Simulation summary

[a mean-field microkinetic model on optB88-vdW//rev-vdW-DF2 (worse than guessing on published processes)] thermal ALD of CuAl on Al/Cu-terminated η2-CuAl(001) (axes b < c < a) from [Cu(iPr-amd)]2, then AlH(CH3)2, doses: 10 Pa for 2 s then 100 Pa for 10 s, with 5 s purges, iPr-amd: N,N'-diisopropylacetamidinate (remark: this model missed its lab check; the window may not be saturated; growth from the precursor alone may be false; the precursor already loosens a ligand as it lands; the model has no sink for the precursor's carbon, so any that stays limits growth): ALD window lower temperature limit, 50–400 °C scan = 50 °C
[a mean-field microkinetic model on rev-vdW-DF2 (worse than guessing on published processes)] thermal ALD of Rh on Rh(211) from Rh(EtCp)(chd), then O3, doses: 10 Pa for 2 s then 100 Pa for 10 s, with 5 s purges, chd: 1,3-cyclohexadiene (remark: this model missed its lab check; every site acts as a step edge in the model; the precursor already loosens a ligand as it lands; the model has no sink for the precursor's carbon, so any that stays limits growth; crowding rests on a rough rule; saturation is unsure, as dense layers rebuild the surface; the precursor may go on decomposing, so the real window may end far lower; the film may be impure; near this end, the cycles swing, perhaps falsely, and their mean is taken): ALD window lower temperature limit, 50–400 °C scan = 150 °C